Calculated properties

* (0 1 0)-oriented intermetallic Ta3Al surface (space group Cmcm), 14.2 Å thick layer: HSE06 DOS near EF (about ±0.2 eV) 0.557 states/eV per atom
* KFeMo2O8 (potassium iron molybdenum oxide) (space group P-3m1): r2SCAN highest spin moment of any atom 4.076 μB
* intermetallic MgTaRuIr (space group F-43m): PET-OMAD-S (machine-learned potential) volume 14.9 Å³/atom
* Mn2FeGe (manganese iron germanide) (space group P4/mmm), vanadium substitutional on Mn, 1 out of 16: r2SCAN (remark: doubtful: it relaxed to a cell whose proportions differ from the given one's by over 8%) DOS near EF (about ±0.4 eV) 0.623 states/eV per atom, spin polarisation in the vicinity of the Fermi level -6.07 %, net spin magnetic moment per cell 62.74 μB, highest spin moment of any atom 3.216 μB
* ordered MgSe0.5Te0.5 (space group R-3m): HSE06 theoretical widest gap in the density of states around EF 1.172 eV, theoretical highest occupied to lowest unoccupied eigenvalue gap 1.172 eV
* intermetallic Ti2V2Cu (space group Fmmm): r2SCAN volume 14.3 Å³/atom
* Ba2Au3CuAs4 (barium gold copper arsenide) (space group C222), Ge_As center (site 3 of 3), 1 out of 12: HSE06 DOS near EF (about ±0.4 eV) 0.296 states/eV per atom
* AgNCO (space group P2_1/m), Re_Ag center, 1 out of 8: HISS (remark: doubtful: the result may have an error that comes from the set-up or the analysis) highest spin moment of any atom 2.158 μB